Calculations on gaseous HfCl3(acac) (name: (acetylacetonato)trichlorohafnium) with G0W0@ωB97X-D3(BJ)//ωB97X-D3(BJ) (remark: not checked against measurements) yield a negative of the energy of occupied level 25 relative to vacuum, counted from the highest, degenerate levels grouped of 24.1 eV, a negative of the energy of occupied level 26 relative to vacuum, counted from the highest, degenerate levels grouped of 24.9 eV, a negative of the energy of occupied level 27 relative to vacuum, counted from the highest, degenerate levels grouped of 25.7 eV and a negative of the energy of occupied level 28 relative to vacuum, counted from the highest, degenerate levels grouped of 32.6 eV. Calculations on gaseous Co(EtCp)(OH) (name: (ethylcyclopentadienyl)(hydroxo)cobalt) with G0W0@ωB97X-D3(BJ)//ωB97X-D3(BJ) (remark: not checked against measurements) yield a negative of the energy of occupied level 25 relative to vacuum, counted from the highest, degenerate levels grouped of 14.8 eV, a negative of the energy of occupied level 26 relative to vacuum, counted from the highest, degenerate levels grouped of 14.8 eV, a negative of the energy of occupied level 27 relative to vacuum, counted from the highest, degenerate levels grouped of 15.5 eV, a negative of the energy of occupied level 28 relative to vacuum, counted from the highest, degenerate levels grouped of 15.6 eV, a negative of the energy of occupied level 29 relative to vacuum, counted from the highest, degenerate levels grouped of 15.7 eV and a negative of the energy of occupied level 30 relative to vacuum, counted from the highest, degenerate levels grouped of 17.0 eV. Calculations on gaseous SiMe2(NiPr2) (name: (diisopropylamido)dimethylsilicon) with G0W0@ωB97X-D3(BJ)//ωB97X-D3(BJ) (remark: not checked against measurements) yield a negative of the energy of occupied level 25 relative to vacuum, counted from the highest, degenerate levels grouped of 27.6 eV. With G0W0@ωB97X-D3(BJ)//ωB97X-D3(BJ), we obtain for gaseous Cu(acac)(CNMe) (name: (acetylacetonato)(methyl isocyanide)copper) (remark: not checked against measurements) a negative of the energy of occupied level 25 relative to vacuum, counted from the highest, degenerate levels grouped of 25.5 eV, a negative of the energy of occupied level 26 relative to vacuum, counted from the highest, degenerate levels grouped of 30.5 eV and a negative of the energy of occupied level 27 relative to vacuum, counted from the highest, degenerate levels grouped of 30.5 eV. Calculations on gaseous W(CO)5(SMe2) (name: pentacarbonyl(dimethyl sulfide)tungsten) with G0W0@ωB97X-D3(BJ)//ωB97X-D3(BJ) (remark: not checked against measurements) yield a negative of the energy of occupied level 25 relative to vacuum, counted from the highest, degenerate levels grouped of 33.4 eV and a negative of the energy of occupied level 26 relative to vacuum, counted from the highest, degenerate levels grouped of 34.2 eV. With G0W0@ωB97X-D3(BJ)//ωB97X-D3(BJ), we obtain for gaseous Rh(thd)(CO) (name: carbonyl(2,2,6,6-tetramethyl-3,5-heptanedionato)rhodium) (remark: not checked against measurements) a negative of the energy of occupied level 25 relative to vacuum, counted from the highest, degenerate levels grouped of 17.7 eV, a negative of the energy of occupied level 26 relative to vacuum, counted from the highest, degenerate levels grouped of 18.6 eV, a negative of the energy of occupied level 27 relative to vacuum, counted from the highest, degenerate levels grouped of 19.5 eV, a negative of the energy of occupied level 28 relative to vacuum, counted from the highest, degenerate levels grouped of 20.9 eV, a negative of the energy of occupied level 29 relative to vacuum, counted from the highest, degenerate levels grouped of 22.4 eV and a negative of the energy of occupied level 30 relative to vacuum, counted from the highest, degenerate levels grouped of 23.7 eV. With G0W0@ωB97X-D3(BJ)//ωB97X-D3(BJ), we obtain for gaseous MoF5(NiPr2) (name: (diisopropylamido)pentafluoromolybdenum) (remark: not checked against measurements) a negative of the energy of occupied level 25 relative to vacuum, counted from the highest, degenerate levels grouped of 24.2 eV, a negative of the energy of occupied level 26 relative to vacuum, counted from the highest, degenerate levels grouped of 25.9 eV, a negative of the energy of occupied level 27 relative to vacuum, counted from the highest, degenerate levels grouped of 28.9 eV, a negative of the energy of occupied level 28 relative to vacuum, counted from the highest, degenerate levels grouped of 35.1 eV and a negative of the energy of occupied level 29 relative to vacuum, counted from the highest, degenerate levels grouped of 36.1 eV. Calculations on gaseous Co(CO)(NO)(CNMe) (name: carbonyl(methyl isocyanide)(nitrosyl)cobalt) with G0W0@ωB97X-D3(BJ)//ωB97X-D3(BJ) (remark: not checked against measurements; spin-contaminated) yield a negative of the energy of occupied level 25 relative to vacuum, counted from the highest, degenerate levels grouped of 30.5 eV, a negative of the energy of occupied level 26 relative to vacuum, counted from the highest, degenerate levels grouped of 33.5 eV and a negative of the energy of occupied level 27 relative to vacuum, counted from the highest, degenerate levels grouped of 34.5 eV. Calculations on gaseous W(CO)5(thf) (name: pentacarbonyl(tetrahydrofuran)tungsten) with G0W0@ωB97X-D3(BJ)//ωB97X-D3(BJ) (remark: not checked against measurements) yield a negative of the energy of occupied level 25 relative to vacuum, counted from the highest, degenerate levels grouped of 26.0 eV, a negative of the energy of occupied level 26 relative to vacuum, counted from the highest, degenerate levels grouped of 33.0 eV and a negative of the energy of occupied level 27 relative to vacuum, counted from the highest, degenerate levels grouped of 34.0 eV.